Computed values

CoFeCl4 [Imma]
functional: r2SCAN+rVV10
atomic volume: 20.7 Å³ per atom

C15 YCo₂
functional: DFT (r2SCAN)
formation energy per atom: -0.08 eV atom⁻¹

YAlSi [P-62m]
functional: DFT (r2SCAN)
net spin moment: 0.00 μ_B/atom

Hf2TiCo4Sn [I4/mmm]
functional: DFT (r2SCAN)
atomic volume: 15.0 Å³ per atom